DFT results

AlInB₄N₆ (space group Cm, no. 8) by PBE => mean bond length at the Al site for 3-fold coordination 1.811 Å, mean bond length at the In site for 3-fold coordination 2.192 Å
Al₂BN₃ (space group Amm2, no. 38) by rev-vdW-DF2 => mean bond length at the Al site for 3-fold coordination 1.814 Å